DFT results

hexagonal HfFeSi3 in P6_3/mmc by DFT-r2SCAN -> net magnetization 0.0 μ_B/atom
rhombohedral La2YCuO5 in R3m by DFT-r2SCAN -> net magnetization 0.0 μ_B/atom
CaLa2IrO6 in C2/m by DFT-r2SCAN (remark: the magnetic order is undecided) -> net magnetization 0.1 μ_B/atom
tetragonal V3Cr5Ag2 in P4mm by DFT-r2SCAN (remark: the magnetic order is undecided) -> net magnetization 0.0 μ_B/atom